Ta5Mo3 (P4/mmm); HSEsol+SOC; density of states within about 0.2 eV of the Fermi level: 0.714 states/eV per atom
BaWO3 (#221); HSEsol; density of states within about 0.2 eV of the Fermi level: 0.275 states/eV per atom
Cr7Ge (#200); r2SCAN; density of states within about 0.2 eV of the Fermi level: 0.762 states/eV per atom
Sc3MgAg2 (#123); MS0; density of states within about 0.2 eV of the Fermi level: 0.757 states/eV per atom
SrNiAuCd (#160), +4.5% biaxial strain in the (11-20) plane; LDA; density of states within about 0.2 eV of the Fermi level: 0.474 states/eV per atom; mean Fermi velocity: 5.198 10⁵ m/s; mean in-plane stress, positive in tension: 3.453 GPa
Nb2Ru3Co (#166); HSE03; density of states within about 0.2 eV of the Fermi level: 0.964 states/eV per atom
AlCo3Ge2 (P6/mmm), on the lattice of SnCo3Ge2; PBEsol; density of states within about 0.2 eV of the Fermi level: 0.775 states/eV per atom; spin polarisation near the Fermi level: -17.88 %; largest spin moment on one atom: 0.080 μB
CdO (#221); PBEsol; density of states within about 0.2 eV of the Fermi level: 0.318 states/eV per atom; mean Fermi velocity: 1.536 10⁵ m/s; energy relative to the zinc blende structure: 307.5 meV/atom
Ti2InC (#194), +2.4% biaxial strain in the (10-10) plane; rev-vdW-DF2; density of states within about 0.2 eV of the Fermi level: 0.337 states/eV per atom
YZrN2 (R-3m); rev-vdW-DF2; density of states within about 0.2 eV of the Fermi level: 0.236 states/eV per atom; mean Fermi velocity: 8.300 10⁵ m/s
Ca3In2Al (#123); r2SCAN; density of states within about 0.2 eV of the Fermi level: 0.447 states/eV per atom; Drude plasma energy (mean over directions): 5.955 eV; Drude plasma energy (in the basal plane): 5.989 eV; Drude plasma energy (along c): 5.885 eV; resistivity times mean free path, ρλ (mean over directions): 13.13 10⁻¹⁶ Ω m²; resistivity times mean free path, ρλ (in the basal plane): 12.96 10⁻¹⁶ Ω m²
ScRhNi2 (#123); r²SCAN+rVV10; density of states within about 0.2 eV of the Fermi level: 0.692 states/eV per atom; mean Fermi velocity: 3.620 10⁵ m/s; spin polarisation near the Fermi level: -33.98 %; largest spin moment on one atom: 0.540 μB